AgMgPdPt (space group Pmmm, no. 47), neutral Mg vacancy, 32-atom host supercell, chemical potentials taken from the elemental phases / HSE (remark: doubtful: it includes the strain energy of another functional's geometry) / defect formation energy: 3.39 eV